DFT results

r²SCAN run on monoclinic Ni6AuZn2 (C2/m) finished: occupation n_3d per Ni atom = 8.9, band center ε_3d − EF of occupied Ni states = -1.85 eV, occupation n_5d per Au atom = 9.7, band center ε_5d − EF of occupied Au states = -5.33 eV, occupation n_3d per Zn atom = 10, band center ε_3d − EF of occupied Zn states = -7.42 eV
r2SCAN+rVV10 run on rhombohedral NaGe3SbTe5 (R3m) finished: electron effective mass m* = 0.48 m₀
r²SCAN run on orthorhombic CaLaAg3 (Cmcm) (remark: metallic, and in good metals electrons carry most of the heat) finished: bulk modulus divided by modulus of rigidity = 3.26, compressional wave velocity = 3.25 km/s, transverse acoustic velocity = 1.51 km/s, average acoustic velocity = 1.70 km/s, TD = 172 K, minimum lattice thermal conductivity = 0.40 W/m-K
HSE run on tetragonal CmZnSbO (P4/nmm) finished: calculated Eg^dir = 0.91 eV